DFT results

zinc-blende InP (F-43m), Sn on P's site, charge -1 by r2SCAN -> Sn off-centering distance d_off 0.01 Å
[Cu(CH2N5)(OH)(H2O)3] in aqueous solution, square pyramidal, doublet, ligand bound by 1 ring N; ligand, in any protonation state: 5-aminotetrazolate by ωB97M-V/SMD//B3LYP-D4 with no outer waters -> Wiberg bond index between Cu and the ring N of the ligand 0.24, WBI of the Cu–O(hydroxide) bond 0.34, min. Cu–O(aqua) Wiberg bond order (WBO) 0.06, largest Cu–O(water) Wiberg bond index 0.15
monoclinic Al7BN8 (Cm), carbon in an interstitial position (C_i), ordered alloy, chemical potentials referenced to the elemental phases by r²SCAN with HSE06 band edges (remark: a lower state may be missing; not checked against measurements) -> defect formation enthalpy with the Fermi energy at midgap 4.03 eV, stable charge state q at midgap EF 2 e
B-Nb2O5 (C2/c), interstitial Al by DD-RSH-CAM (remark: a lower state may be missing; this method missed its lab check) -> E(3+/2+) - E_VBM 4.08 eV, E_CBM - E(3+/2+) 0.88 eV
V adatom on freestanding h-BN monolayer with one B vacancy and 3 O substituents on its rim, at the energy maximum along the penetration reaction coordinate by r²SCAN+rVV10 -> out-of-plane distance from the centre plane of the sheet 1.53 Å, Bader charge of V 0.82 e, m_Hirshfeld(V) 3.55 μB, total magnetic moment 3 μB, r_min(V–O) 1.90 Å, deformation energy of the sheet 4.93 eV
amorphous Si3N4 with 4.3 NH2 and 4.3 NH per nm², reaction N-H* + HfCl4 → N-HfCl3* + HCl, 1.16 nm² cell by ωB97M-V//r²SCAN+rVV10 (remark: r2SCAN+rVV10 missed its lab check on barriers; its edge-sharing tetrahedra may be unusually reactive; one patch of a glass that a learned potential made; the slab has a lower form) -> activation energy from the adsorbed state 0.97 eV, apparent barrier (transition state vs. separated reactants) -1.33 eV
V_O defect in the interface region of a-HfO2 on a-In3GaZn2O8, at a depth of 1.6 Å in amorphous In3GaZn2O8 from interface 2, with 1 Hf, 2 In and 1 Zn nearest neighbors by HSE06 (remark: one site in one model; shallow levels aren't counted; includes a wider rearrangement of the stack; a lower structure may be missing) -> stable defect charge from VBM to CBM of amorphous In3GaZn2O8 2 e
threefold-coordinated Si atom (O_3≡Si•) near the interface of SiO2 on polar 4H-SiC faces, d = 4.6 Å into a-SiO2 from interface 1, 4H-SiC(0001) Si face / a-SiO2 by HSE06 (remark: one site in one model; this method missed its lab check) -> isotropic Si-29 hyperfine coupling constant of the atom with the largest spin density, charge state 0 -1238.5 MHz
gas-phase dissociative ionization e⁻ + AlMe(NH2) → Al(NH2) + CH3⁺ + 2 e⁻ by PBE0-D3(BJ)//ωB97X-D3(BJ) (remark: not checked against measurements) -> reaction threshold energy from thermochemistry at 0 K 11.75 eV
chlorine interstitial (Cl_i) in a-InGaZnO4 quenched at a rate of 3 K/ps, Fermi energy at EC, chemical potential set by ½Cl2 by HSE06 (relaxed in HSE06) (remark: a learned potential made the glass; not checked against measurements) -> σ(E_f) over sites, q = -1 0.34 eV
Zr-site Mn in free-standing 1T-ZrS2 single layer by HSE06 (remark: a hybrid suits the metal reservoir poorly; a lower bound, as the guest's own compounds aren't counted; not checked against measurements) -> formation energy E_f of the neutral defect in the Zr-rich limit, relative to alpha-Mn 3.89 eV, formation energy E_f of the neutral defect in the S-rich limit, relative to alpha-Mn -1.41 eV
amorphous 1:2:1 indium-gallium-zinc oxide, In atom (with a share of the trapped electrons; neighbours O at 2.12, 2.15, 2.19 and 2.29 Å; nearest metal Ga at 2.53 Å; 1.76 Å from the defect) at an O vacancy holding one H (charge -1; as H on metal; the missing O was bonded to 1 In, 2 Ga and 1 Zn; nearest metals Ga at 1.6 Å, In at 1.8 Å, Ga at 2.1 Å, Zn at 2.6 Å and Zn at 3.6 Å) by HSE06 on r²SCAN geometries (remark: such values missed their lab check, which had only other elements; a learned potential made the glass; metals trap two of the electrons, and in HSE06 such forms are almost never as stable as charge +1) -> QCC C_Q for In-115 -278 MHz, η (EFG) 0.75
reactant complex of the gas-phase reaction Al(CH3CH(CH3)O)(CH3)2 + cyclo[NHSiH2NHSiH2] → Al(cyclo[NSiH2NHSiH2])(CH3CH(CH3)O)(CH3) + CH4, singlet; second reactant: a molecular model of a silazane ring of two Si; surface modeled: silicon nitride by r²SCAN-D4//ωB97X-D3(BJ) (remark: not checked against measurements; a structure keeps a stray imaginary mode) -> enthalpy relative to the separated reactants at 298 K -93.6 kJ mol⁻¹
Si0.5Ge0.5(100)-(2×1) with one H per dimer atom, after adsorption of 0.8 HCl per nm², 1.23 nm² surface cell by HSE06//r²SCAN+rVV10 (remark: a rebuilt layer, which a real surface needn't reach; one random arrangement of the alloy; r2SCAN+rVV10 missed its lab check on level shifts) -> modification-induced vacuum level shift, measured against the potential deep inside the slab 0.20 eV
gas-phase EI fragmentation pathway SnH2Cl2 + e⁻ → SnHCl2 + H⁺ + 2e⁻ by B2GP-PLYP-D3(BJ)//ωB97X-D3(BJ) (remark: not checked against measurements) -> reaction threshold energy from thermochemistry at 0 K 16.52 eV
elementary step CHCHCCH* → CHCHCC* + H* at the Co/Si-terminated (110) surface of CoSi2 by optB88-vdW//rev-vdW-DF2 (remark: the same calculation in rev-vdW-DF2 missed its lab check) -> forward activation barrier from the adsorbed reactant 1.81 eV